According to DD-r2SCANH, La incorporated on the Ra sublattice (LaRa) in NaCl-type radium oxide (1/16 substitution) (remark: doubtful) has a net spin magnetization integrated over the cell of 0.000 Bohr magnetons and a maximum local spin moment of 0.000 Bohr magnetons.
At the HSE12 level, Bi incorporated on the Se sublattice (BiSe) in a sheet of Th₂S₂SeH₂ (1/4 substitution) shows a net spin magnetization integrated over the cell of 1 Bohr magnetons and a maximum local spin moment of 0.405 Bohr magnetons.
According to DFT-LDA, Cl incorporated on the S sublattice (ClS) (site 3 of 4) in CuPbAsS₃ (space group Pmn2₁, #31) (1/12 substitution) has a net spin magnetization integrated over the cell of 1 Bohr magnetons and a maximum local spin moment of 0.575 Bohr magnetons.
At the GGA-PBEsol level, Sb incorporated on the S sublattice (SbS) in Fr₂MgS₂ (space group Ibam, #72) (1/12 substitution) shows a net spin magnetization integrated over the cell of 1 Bohr magnetons and a maximum local spin moment of 0.385 Bohr magnetons.